Relaxed structures from a DFT study of As on B's site at the coherent twin boundary on (111) in BAs (F-43m); a rotation twin

They can include metastable forms, forms that only their symmetry keeps from distorting, and reference structures, such as a clean host or a free molecule. Many lattices were held, and may come from another functional. Learned potentials proposed many of the starting structures, and made any amorphous part.

A periodic cell with the fault and a point defect at one site (145 As and 143 B atoms), relaxed in r2SCAN:
288
Lattice="10.1538 -5.8623 0 0 11.7246 0 0 0 33.2042" pbc="T T T"
As 10.152 -5.862 2.045
As 5.075 -2.93 2.043
As 8.46 -2.931 2.043
As 3.383 0 2.046
As 6.767 0 2.045
As 10.152 0 2.043
As 1.691 2.931 2.046
As 5.075 2.931 2.046
As 8.459 2.931 2.043
As 3.383 5.862 2.045
As 6.767 5.862 2.043
As 1.691 8.794 2.043
B 6.768 -3.908 2.728
B 10.152 -3.908 2.734
B 1.691 -0.977 2.734
B 5.075 -0.977 2.734
B 8.46 -0.977 2.733
B 3.383 1.954 2.735
B 6.767 1.954 2.734
B 10.152 1.954 2.728
B 1.691 4.885 2.734
B 5.075 4.885 2.734
B 8.459 4.885 2.733
B 3.383 7.817 2.733
As 6.767 -3.908 4.795
As 10.151 -3.908 4.805
As 5.075 -0.977 4.805
As 8.46 -0.977 4.802
As 3.382 1.954 4.806
As 6.768 1.954 4.805
As 10.152 1.954 4.795
As 1.69 4.886 4.805
As 5.075 4.886 4.805
As 8.459 4.885 4.802
As 3.383 7.817 4.802
As 1.69 10.747 4.805
B 3.383 -1.954 5.493
B 6.768 -1.958 5.487
B 10.152 -1.954 5.493
B 1.69 0.977 5.495
B 5.075 0.977 5.495
B 8.463 0.978 5.488
B 3.383 3.909 5.495
B 6.767 3.909 5.494
B 10.151 3.904 5.488
B 1.688 6.842 5.487
B 5.078 6.842 5.487
B 8.456 6.84 5.488
As 6.771 -1.96 7.554
As 10.151 -1.954 7.563
As 1.686 0.975 7.565
As 5.079 0.975 7.565
As 8.466 0.977 7.555
As 3.382 3.912 7.565
As 6.767 3.908 7.563
As 10.148 3.902 7.555
As 1.687 6.845 7.554
As 5.078 6.846 7.554
As 8.453 6.839 7.555
As 3.382 9.77 7.563
B 6.783 -0.009 8.233
B 3.383 5.88 8.232
B 10.137 5.853 8.233
B 5.077 -2.928 8.254
B 8.461 -2.934 8.254
B 3.383 -0.002 8.255
B 1.688 2.932 8.255
B 5.076 2.932 8.256
B 8.458 2.928 8.254
B 0.002 5.863 8.254
B 6.764 5.863 8.255
B 1.688 8.796 8.254
As 5.078 -2.928 10.35
As 8.46 -2.935 10.35
As 3.383 -0.001 10.349
As 6.792 -0.014 10.315
As 1.689 2.932 10.349
As 5.076 2.932 10.349
As 10.127 5.848 10.316
As 0.002 5.864 10.35
As 3.383 5.891 10.315
As 1.687 8.796 10.35
As 8.459 2.927 10.35
As 6.763 5.864 10.35
B 6.772 -1.958 11.048
B 1.66 0.96 10.995
B 5.105 0.959 10.994
B 8.466 0.975 11.048
B 3.382 3.944 10.994
B 10.147 3.904 11.048
B 1.689 6.846 11.048
B 5.076 6.846 11.048
B 8.454 6.837 11.048
B 10.151 -1.954 11.05
B 6.768 3.909 11.05
B 3.382 9.769 11.051
As 1.418 0.82 13.011
As 5.355 0.812 13.008
As 3.38 4.234 13.007
As 3.382 -1.954 13.125
As 6.793 -1.981 13.125
As 10.151 -1.954 13.125
As 8.496 0.97 13.126
As 6.766 3.908 13.125
As 10.128 3.882 13.125
As 8.424 6.832 13.125
As 1.679 6.876 13.125
As 5.087 6.875 13.126
B 6.769 -3.907 13.824
B 10.091 -3.907 13.821
B 5.106 -1.033 13.82
B 8.463 -0.979 13.82
As 3.387 1.958 13.837
B 6.829 1.955 13.82
B 1.657 4.94 13.82
B 5.106 4.939 13.82
B 8.455 4.883 13.82
B -0.001 7.818 13.824
B 3.382 7.822 13.82
B 1.661 10.694 13.821
As 6.768 -3.908 15.899
As 10.148 -3.907 15.898
As 5.077 -0.981 15.898
As 8.463 -0.978 15.896
As 6.771 1.956 15.898
As 10.152 1.955 15.899
As 1.687 4.889 15.898
As 5.078 4.889 15.898
As 8.458 4.885 15.897
As 3.383 7.82 15.897
As 1.689 10.744 15.899
As 3.383 1.954 16.277
B 8.459 -2.931 16.592
B 3.383 -0.044 16.645
B 6.769 0 16.589
B 10.151 0.003 16.592
B 8.462 2.932 16.592
B 1.652 2.954 16.645
B 5.114 2.954 16.646
B 3.383 5.864 16.589
B 6.768 5.865 16.592
B 10.151 5.862 16.589
B 1.69 8.793 16.592
B 5.077 8.792 16.593
As 8.458 -2.929 18.669
As 3.384 -0.028 18.705
As 6.77 0 18.664
As 10.15 0.002 18.669
As 1.666 2.947 18.705
As 5.101 2.946 18.705
As 8.463 2.934 18.669
As 3.383 5.865 18.664
As 6.771 5.864 18.669
As 10.151 5.862 18.664
As 1.691 8.791 18.669
As 5.076 8.791 18.669
B 8.461 -4.883 19.356
B 6.766 -1.954 19.356
B 10.133 -1.941 19.384
B 1.686 0.975 19.363
B 5.081 0.975 19.363
B 8.46 0.979 19.355
B 3.383 3.915 19.362
B 6.788 3.92 19.384
B 1.69 6.839 19.356
B 5.076 6.839 19.356
B 3.384 9.748 19.384
B 0 9.771 19.356
As 8.462 -4.884 21.429
As 6.768 -1.953 21.429
As 10.143 -1.948 21.444
As 1.689 0.976 21.433
As 5.079 0.976 21.433
As 8.46 0.978 21.429
As 3.384 3.912 21.433
As 6.778 3.914 21.444
As 1.692 6.839 21.429
As 5.076 6.839 21.429
As 0 9.772 21.429
As 3.384 9.76 21.444
B 6.768 -3.908 22.118
B 10.151 -3.906 22.122
B 5.076 -0.979 22.122
B 8.455 -0.973 22.127
B 3.384 1.955 22.118
B 6.771 1.956 22.122
B 1.689 4.887 22.122
B 5.078 4.887 22.122
B 8.467 4.889 22.128
B -0.001 7.817 22.118
B 3.384 7.81 22.127
B 1.692 10.746 22.122
As 6.769 -3.908 24.188
As 1.692 -0.977 24.19
As 5.077 -0.977 24.191
As 8.458 -0.974 24.193
As -0.001 1.955 24.191
As 3.384 1.955 24.188
As 6.77 1.955 24.191
As 1.692 4.887 24.191
As 5.077 4.887 24.19
As 8.465 4.888 24.193
As 0 7.817 24.188
As 3.384 7.813 24.193
B 5.076 -2.932 24.88
B 8.46 -2.93 24.88
B 0.001 0.002 24.883
B 3.384 0 24.879
B 6.767 0.002 24.884
B 10.152 0.001 24.88
B 1.692 2.932 24.879
B 5.077 2.932 24.879
B 8.462 2.932 24.88
B 3.384 5.861 24.884
B 6.77 5.863 24.88
B 1.692 8.793 24.88
As 5.077 -2.931 26.971
As 8.461 -2.931 26.971
As 0.001 0.001 26.973
As 3.385 0.001 26.971
As 6.768 0.001 26.973
As 1.692 2.932 26.971
As 5.077 2.932 26.971
As 8.462 2.932 26.971
As 0 5.863 26.971
As 3.384 5.862 26.973
As 6.769 5.863 26.971
As 1.692 8.794 26.971
B 6.769 -3.908 27.666
B 1.693 -0.977 27.666
B 5.077 -0.977 27.666
B 8.461 -0.976 27.666
B 0 1.955 27.666
B 3.385 1.955 27.665
B 6.769 1.955 27.666
B 1.692 4.886 27.666
B 5.077 4.886 27.666
B 8.462 4.886 27.665
B 0 7.817 27.666
B 3.385 7.817 27.666
As 6.769 -3.908 29.732
As 1.692 -0.977 29.732
As 5.076 -0.977 29.732
As 8.461 -0.977 29.732
As -0.001 1.955 29.732
As 3.384 1.954 29.732
As 6.769 1.955 29.732
As 1.692 4.885 29.732
As 5.077 4.885 29.732
As 8.461 4.886 29.732
As -0.001 7.817 29.732
As 3.384 7.817 29.732
B 8.461 -4.885 30.42
B 3.384 -1.954 30.421
B 6.769 -1.954 30.42
B 1.692 0.978 30.42
B 5.076 0.978 30.421
B 8.461 0.977 30.42
B 0 3.909 30.42
B 3.384 3.909 30.42
B 6.769 3.909 30.421
B 1.692 6.84 30.42
B 5.076 6.84 30.42
B -0.001 9.771 30.42
As 8.46 -4.885 32.49
As 3.383 -1.953 32.49
As 6.768 -1.954 32.49
As 1.691 0.977 32.49
As 5.076 0.977 32.49
As 8.46 0.977 32.49
As -0.001 3.908 32.489
As 3.383 3.908 32.49
As 6.768 3.908 32.49
As 10.152 3.909 32.49
As 1.691 6.84 32.49
As 5.075 6.84 32.49
B 10.153 -5.862 33.179
B 5.075 -2.93 33.178
B 8.461 -2.931 33.178
B 3.383 0.001 33.179
B 6.768 0 33.179
B 1.691 2.931 33.18
B 5.076 2.931 33.179
B 8.46 2.932 33.178
B -0.001 5.862 33.178
B 3.383 5.863 33.179
B 6.768 5.862 33.178
B 1.691 8.794 33.178

A periodic cell with the fault and a point defect at one site (145 As and 143 B atoms), relaxed in r2SCAN:
288
Lattice="10.1538 -5.8623 0 0 11.7246 0 0 0 33.2042" pbc="T T T"
As 3.386 -0.335 1.931
As 1.404 3.099 1.931
As 5.353 3.09 1.935
As 10.127 0.027 2.049
As 8.495 2.937 2.049
As 6.792 5.888 2.049
As 5.087 8.756 2.049
As 8.424 -2.926 2.05
As 6.768 -0.001 2.052
As 3.384 5.861 2.052
As 1.679 8.757 2.05
As -0.001 11.724 2.052
B 10.089 -3.911 2.747
B 5.11 -1.034 2.747
B 8.456 -0.976 2.745
As 3.378 1.95 2.745
B 6.83 1.951 2.747
B 10.15 1.952 2.749
B 1.66 4.942 2.747
B 5.105 4.939 2.747
B 8.465 4.886 2.744
B 3.384 7.811 2.745
B 6.766 7.813 2.749
B 1.658 10.692 2.747
As 10.148 -3.91 4.824
As 5.078 -0.983 4.824
As 8.457 -0.978 4.821
As 6.772 1.952 4.824
As 10.151 1.953 4.823
As 1.688 4.888 4.824
As 5.077 4.887 4.824
As 8.462 4.885 4.821
As 3.382 7.812 4.821
As 6.767 7.814 4.823
As 1.688 10.742 4.824
As 3.383 1.953 5.174
B 6.769 -1.958 5.517
B 10.15 -1.955 5.515
B 8.461 0.975 5.517
B 6.769 3.907 5.515
B 10.151 3.905 5.517
B 1.689 6.84 5.517
B 5.076 6.839 5.517
B 8.458 6.838 5.517
B 3.383 9.767 5.515
B 1.655 0.955 5.567
B 5.111 0.954 5.567
B 3.383 3.948 5.567
As 6.77 -1.957 7.591
As 10.15 -1.955 7.589
As 1.667 0.962 7.626
As 5.099 0.961 7.626
As 8.462 0.973 7.591
As 3.382 3.934 7.626
As 6.768 3.907 7.588
As 10.149 3.905 7.591
As 1.69 6.841 7.592
As 5.074 6.841 7.591
As 8.457 6.836 7.591
As 3.383 9.767 7.589
B 5.077 -2.932 8.281
B 8.46 -2.935 8.281
B 3.383 -0.007 8.287
B 6.787 -0.014 8.306
B 1.686 2.932 8.287
B 5.079 2.932 8.287
B 8.459 2.927 8.281
B 10.132 5.849 8.306
B 0 5.862 8.281
B 3.382 5.884 8.306
B 6.765 5.861 8.281
B 1.689 8.793 8.281
As 5.077 -2.931 10.375
As 8.46 -2.934 10.375
As 3.383 -0.004 10.379
As 6.777 -0.007 10.388
As 1.689 2.931 10.379
As 5.077 2.931 10.379
As 8.459 2.928 10.375
As 0 5.861 10.375
As 3.383 5.871 10.388
As 6.766 5.861 10.375
As 10.143 5.856 10.388
As 1.689 8.793 10.375
B 6.769 -1.959 11.075
B 10.151 -1.955 11.071
B 1.688 0.974 11.071
B 5.078 0.974 11.071
B 8.464 0.976 11.075
B 3.383 3.91 11.071
B 6.769 3.907 11.071
B 10.15 3.903 11.075
B 1.688 6.841 11.075
B 5.077 6.841 11.075
B 8.456 6.838 11.075
B 3.383 9.768 11.071
As 6.769 -1.957 13.141
As 10.152 -1.954 13.138
As 1.691 0.976 13.138
As 5.076 0.976 13.138
As 8.463 0.977 13.141
As 3.384 3.908 13.138
As 6.769 3.908 13.138
As 10.152 3.905 13.141
As 1.69 6.84 13.141
As 5.078 6.84 13.141
As 8.458 6.839 13.141
As 3.384 9.769 13.138
B 10.152 -3.909 13.826
B 5.076 -0.978 13.827
B 8.461 -0.978 13.828
B 3.384 1.953 13.826
B 6.769 1.953 13.827
B 1.691 4.885 13.827
B 5.076 4.885 13.826
B 8.46 4.884 13.828
B -0.001 7.816 13.832
B 3.384 7.816 13.828
B 6.768 7.816 13.832
B 1.691 10.746 13.826
As 6.769 -3.909 15.9
As 1.692 -0.978 15.896
As 5.076 -0.978 15.897
As 8.461 -0.977 15.897
As -0.001 1.954 15.896
As 3.384 1.954 15.896
As 6.769 1.954 15.897
As 1.692 4.885 15.897
As 5.077 4.885 15.897
As 8.461 4.885 15.897
As 0 7.816 15.9
As 3.384 7.816 15.897
B 5.076 -2.932 16.587
B 8.461 -2.932 16.586
B -0.001 -0.001 16.585
B 3.384 -0.001 16.585
B 6.768 0 16.585
B 1.692 2.931 16.585
B 5.076 2.93 16.585
B 8.461 2.931 16.587
B -0.001 5.862 16.587
B 3.384 5.862 16.585
B 6.768 5.862 16.587
B 1.692 8.793 16.586
As 5.076 -2.932 18.656
As 8.461 -2.931 18.656
As 0 0 18.655
As 3.384 0 18.655
As 6.768 0 18.656
As 1.692 2.931 18.655
As 5.076 2.931 18.655
As 8.461 2.931 18.656
As -0.001 5.862 18.656
As 3.384 5.862 18.656
As 6.769 5.862 18.656
As 1.692 8.793 18.656
B 8.461 -4.886 19.344
B 3.384 -1.954 19.344
B 6.768 -1.955 19.344
B 1.692 0.977 19.344
B 5.076 0.977 19.344
B 8.461 0.977 19.345
B -0.001 3.908 19.344
B 3.384 3.908 19.344
B 6.768 3.908 19.344
B 1.692 6.839 19.344
B 5.076 6.839 19.345
B -0.001 9.77 19.344
As 8.461 -4.885 21.414
As 3.384 -1.954 21.414
As 6.768 -1.954 21.414
As 1.692 0.977 21.414
As 5.076 0.977 21.414
As 8.461 0.977 21.414
As -0.001 3.908 21.414
As 3.384 3.908 21.414
As 6.768 3.908 21.414
As 1.691 6.839 21.414
As 5.076 6.839 21.414
As -0.001 9.77 21.414
B 6.768 -3.909 22.103
B 1.692 -0.978 22.103
B 5.075 -0.978 22.103
B 8.461 -0.978 22.103
B -0.001 1.954 22.103
B 3.384 1.954 22.103
B 6.768 1.954 22.102
B 1.691 4.885 22.103
B 5.076 4.884 22.102
B 8.461 4.885 22.103
B -0.001 7.816 22.103
B 3.384 7.816 22.103
As 6.768 -3.908 24.171
As 1.692 -0.977 24.171
As 5.076 -0.977 24.171
As 8.461 -0.977 24.171
As 0 1.955 24.171
As 3.384 1.954 24.172
As 6.768 1.955 24.171
As 1.691 4.885 24.171
As 5.077 4.885 24.171
As 8.461 4.885 24.171
As -0.001 7.816 24.171
As 3.384 7.816 24.171
B 5.076 -2.932 24.862
B 8.46 -2.931 24.862
B 0 0.001 24.859
B 3.384 0 24.862
B 6.767 0.001 24.859
B 1.692 2.931 24.862
B 5.076 2.931 24.863
B 8.461 2.931 24.862
B -0.001 5.862 24.862
B 3.384 5.861 24.859
B 6.769 5.863 24.861
B 1.691 8.793 24.862
As 0.001 0.001 26.948
As 6.765 0.001 26.948
As 3.384 5.859 26.948
As 8.46 -2.931 26.953
As 3.384 0 26.954
As 10.152 0 26.953
As 1.691 2.931 26.954
As 5.076 2.931 26.955
As 8.462 2.932 26.953
As 6.769 5.862 26.953
As 1.692 8.792 26.953
As 5.076 8.792 26.953
B 6.768 -3.909 27.649
B 1.691 -0.977 27.647
B 5.076 -0.977 27.647
B 8.455 -0.974 27.641
B -0.001 1.954 27.647
B 6.769 1.954 27.647
B 1.692 4.885 27.647
B 5.076 4.885 27.647
B 8.466 4.888 27.641
B -0.001 7.816 27.649
B 3.384 7.809 27.641
B 3.384 1.954 27.651
As 10.151 -3.907 29.713
As 5.075 -0.98 29.713
As 8.451 -0.972 29.704
As 3.384 1.953 29.721
As 6.77 1.955 29.713
As 1.689 4.885 29.713
As 5.078 4.885 29.713
As 8.47 4.89 29.705
As -0.001 7.816 29.719
As 3.384 7.805 29.704
As 6.768 7.816 29.719
As 1.692 10.744 29.713
B 8.463 -4.885 30.407
B 6.766 -1.954 30.406
B 10.138 -1.946 30.381
B 1.69 0.975 30.407
B 5.078 0.975 30.407
B 8.459 0.978 30.406
B 3.384 3.91 30.407
B 6.783 3.916 30.382
B 1.691 6.837 30.406
B 5.076 6.836 30.406
B 0.001 9.771 30.407
B 3.384 9.752 30.381
As 10.128 -1.941 32.445
As 6.791 3.921 32.446
As 3.383 9.742 32.445
As 8.462 -4.884 32.481
As 6.765 -1.955 32.48
As 1.69 0.975 32.48
As 5.077 0.975 32.48
As 8.459 0.979 32.481
As 3.383 3.909 32.48
As 1.689 6.836 32.481
As 5.077 6.835 32.481
As 0.002 9.769 32.481
B 3.384 -0.037 33.119
B 1.66 2.949 33.119
B 5.106 2.948 33.12
B 8.455 -2.93 33.173
B 6.769 -0.001 33.178
B 10.148 0.003 33.173
B 8.465 2.932 33.173
B 3.383 5.862 33.178
B 6.772 5.865 33.173
B 10.152 5.861 33.178
B 1.69 8.787 33.173
B 5.077 8.787 33.172

A periodic cell with the fault and a point defect at one site (145 As and 143 B atoms), relaxed in r2SCAN:
288
Lattice="10.1538 -5.8623 0 0 11.7246 0 0 0 33.2042" pbc="T T T"
As 5.076 -2.93 2.058
As 8.462 -2.927 2.06
As 3.39 -0.001 2.06
As 6.771 0 2.061
As 1.696 2.935 2.061
As 5.081 2.932 2.058
As 8.461 2.928 2.06
As 0.002 5.859 2.058
As 3.387 5.862 2.061
As 6.768 5.861 2.06
As 1.697 8.789 2.06
As 0.002 0.001 2.426
B 6.77 -3.908 2.751
B 1.732 -0.999 2.806
B 5.08 -0.977 2.754
B 8.462 -0.975 2.754
B 0.002 1.998 2.806
B 3.388 1.955 2.751
B 6.77 1.952 2.754
B 1.696 4.887 2.754
B 5.077 4.885 2.754
B 8.427 4.863 2.806
B 0.002 7.814 2.751
B 3.388 7.814 2.754
As 6.769 -3.908 4.826
As 5.08 -0.979 4.83
As 8.463 -0.974 4.83
As 3.388 1.955 4.826
As 6.768 1.952 4.83
As 1.693 4.888 4.83
As 5.076 4.883 4.83
As 0.001 7.814 4.826
As 3.389 7.815 4.83
As 1.718 -0.992 4.866
As 0.001 1.982 4.866
As 8.439 4.871 4.866
B 8.458 -4.883 5.524
B 3.405 -1.966 5.544
B 6.772 -1.954 5.517
B 1.698 0.979 5.524
B 5.078 0.975 5.517
B 8.462 0.978 5.517
B 0.001 3.931 5.544
B 3.385 3.908 5.517
B 6.751 3.897 5.544
B 1.695 6.84 5.518
B 5.079 6.838 5.517
B 0.001 9.764 5.524
As 8.46 -4.884 7.594
As 3.395 -1.96 7.603
As 6.771 -1.955 7.589
As 1.696 0.978 7.593
As 5.077 0.976 7.589
As 8.462 0.978 7.589
As 0.001 3.919 7.603
As 3.385 3.907 7.589
As 6.76 3.902 7.603
As 1.694 6.84 7.59
As 5.079 6.838 7.589
As 0.001 9.767 7.593
B 5.084 -2.935 8.289
B 8.463 -2.929 8.283
B 0.001 0 8.279
B 3.388 -0.002 8.283
B 6.77 0 8.28
B 1.693 2.934 8.283
B 5.072 2.927 8.289
B 8.46 2.93 8.283
B 0.001 5.869 8.289
B 3.386 5.862 8.28
B 6.768 5.86 8.283
B 1.696 8.792 8.283
As 5.081 -2.933 10.377
As 8.462 -2.93 10.374
As 0.001 0 10.372
As 3.386 0 10.375
As 6.77 0 10.373
As 1.693 2.932 10.374
As 5.074 2.929 10.377
As 8.461 2.931 10.375
As 0.001 5.866 10.377
As 3.385 5.862 10.373
As 6.769 5.862 10.375
As 1.694 8.793 10.375
B 8.462 -4.885 11.067
B 3.386 -1.955 11.068
B 6.771 -1.954 11.07
B 1.693 0.977 11.067
B 5.077 0.976 11.07
B 8.461 0.978 11.07
B 0 3.91 11.068
B 3.384 3.909 11.07
B 6.768 3.907 11.068
B 1.694 6.84 11.07
B 5.078 6.838 11.07
B 0.001 9.77 11.067
As 8.462 -4.885 13.134
As 3.385 -1.954 13.134
As 6.77 -1.954 13.136
As 1.693 0.977 13.134
As 5.077 0.977 13.136
As 8.461 0.977 13.135
As 0 3.909 13.135
As 3.384 3.909 13.136
As 6.769 3.908 13.135
As 1.693 6.84 13.136
As 5.077 6.839 13.136
As 0 9.771 13.134
B 6.77 -3.908 13.823
B 1.693 -0.977 13.822
B 5.077 -0.977 13.824
B 8.462 -0.977 13.824
B 0 1.954 13.823
B 3.385 1.954 13.823
B 6.769 1.954 13.824
B 1.692 4.886 13.824
B 5.077 4.885 13.824
B 8.462 4.885 13.823
B 0 7.817 13.823
B 3.385 7.817 13.824
As 6.77 -3.908 15.893
As 1.693 -0.977 15.892
As 5.078 -0.977 15.893
As 8.462 -0.977 15.893
As 0.001 1.954 15.892
As 3.385 1.954 15.893
As 6.77 1.954 15.893
As 1.693 4.885 15.893
As 5.078 4.885 15.893
As 8.462 4.885 15.892
As 0.001 7.816 15.892
As 3.386 7.816 15.893
B 5.078 -2.931 16.581
B 8.462 -2.931 16.581
B 0.001 0 16.581
B 3.385 0 16.581
B 6.77 0 16.581
B 1.693 2.931 16.581
B 5.078 2.931 16.582
B 8.462 2.931 16.581
B 0.001 5.862 16.582
B 3.385 5.862 16.581
B 6.77 5.862 16.581
B 1.693 8.793 16.581
As 5.078 -2.932 18.651
As 8.463 -2.932 18.651
As 0.002 -0.001 18.651
As 3.386 -0.001 18.651
As 6.771 0 18.651
As 1.694 2.93 18.651
As 5.079 2.93 18.651
As 8.463 2.931 18.651
As 0.002 5.862 18.651
As 3.386 5.862 18.651
As 6.771 5.862 18.651
As 1.694 8.793 18.651
B 8.463 -4.886 19.34
B 3.386 -1.955 19.34
B 6.77 -1.955 19.339
B 1.694 0.976 19.34
B 5.078 0.977 19.34
B 8.463 0.976 19.339
B 0.002 3.907 19.34
B 3.386 3.908 19.339
B 6.771 3.908 19.34
B 1.694 6.839 19.34
B 5.078 6.839 19.339
B 0.002 9.77 19.34
As 8.464 -4.886 21.409
As 3.386 -1.954 21.41
As 6.771 -1.954 21.408
As 1.694 0.977 21.41
As 5.079 0.977 21.409
As 8.464 0.976 21.409
As 0.002 3.907 21.41
As 3.387 3.908 21.408
As 6.772 3.908 21.41
As 1.694 6.838 21.409
As 5.079 6.839 21.408
As 0.002 9.77 21.41
B 6.771 -3.908 22.097
B 1.694 -0.977 22.099
B 5.079 -0.976 22.097
B 8.462 -0.978 22.097
B 0.002 1.953 22.099
B 3.387 1.954 22.098
B 6.772 1.953 22.097
B 1.695 4.884 22.097
B 5.079 4.886 22.097
B 8.464 4.885 22.099
B 0.002 7.816 22.098
B 3.386 7.815 22.097
As 6.77 -3.908 24.166
As 1.695 -0.977 24.168
As 5.079 -0.976 24.165
As 8.463 -0.979 24.165
As 0.002 1.954 24.168
As 3.388 1.955 24.167
As 6.773 1.953 24.165
As 1.696 4.884 24.165
As 5.08 4.887 24.165
As 8.464 4.885 24.168
As 0.002 7.815 24.167
As 3.386 7.816 24.164
B 5.075 -2.929 24.851
B 8.464 -2.931 24.857
B 0.002 0 24.86
B 3.387 0 24.857
B 6.772 0 24.859
B 1.695 2.931 24.857
B 5.084 2.933 24.852
B 8.464 2.93 24.857
B 0.002 5.857 24.851
B 3.387 5.862 24.859
B 6.771 5.862 24.857
B 1.695 8.793 24.856
As 5.07 -2.926 26.939
As 8.461 -2.931 26.948
As 3.39 0.002 26.948
As 1.698 2.932 26.948
As 5.089 2.936 26.939
As 8.465 2.928 26.948
As 0.003 5.851 26.939
As 6.77 5.865 26.948
As 1.694 8.79 26.948
As 0.003 0 26.954
As 6.772 0 26.952
As 3.388 5.862 26.952
B 6.756 -3.899 27.623
B 1.697 -0.978 27.645
B 5.078 -0.976 27.646
B 8.464 -0.98 27.646
B 0.003 1.956 27.646
B 3.402 1.963 27.624
B 6.774 1.955 27.646
B 1.696 4.883 27.646
B 5.082 4.886 27.646
B 8.463 4.884 27.646
B 0.003 7.798 27.622
B 3.385 7.817 27.646
As 6.748 -3.895 29.683
As 1.697 -0.978 29.715
As 5.078 -0.974 29.717
As 8.462 -0.98 29.717
As 0.003 1.956 29.715
As 3.41 1.968 29.684
As 6.775 1.954 29.718
As 1.697 4.882 29.717
As 5.081 4.888 29.718
As 8.463 4.884 29.716
As 0.002 7.788 29.683
As 3.384 7.816 29.717
B 8.434 -4.867 30.355
B 3.388 -1.955 30.413
B 6.767 -1.95 30.409
B 1.724 0.994 30.356
B 5.085 0.979 30.41
B 8.462 0.971 30.41
B 0.003 3.909 30.413
B 3.392 3.912 30.41
B 6.772 3.908 30.413
B 1.696 6.834 30.409
B 5.074 6.841 30.41
B 0.003 9.734 30.354
As 8.181 -4.719 32.37
As 1.968 1.135 32.375
As 0.005 9.441 32.37
As 3.388 -1.954 32.491
As 6.746 -1.926 32.49
As 8.451 0.942 32.491
As 5.114 0.984 32.49
As 0.003 3.908 32.491
As 3.41 3.935 32.49
As 6.773 3.909 32.491
As 1.706 6.803 32.49
As 5.043 6.846 32.491
B 5.076 -2.929 33.186
B 8.434 -2.875 33.187
B 3.448 -0.002 33.187
B 6.769 -0.001 33.19
B 5.084 2.934 33.185
B 8.432 2.878 33.186
B 1.723 2.985 33.187
B 0.003 5.857 33.186
B 3.386 5.861 33.19
B 6.71 5.861 33.186
As 10.151 5.858 33.195
B 1.729 8.738 33.187
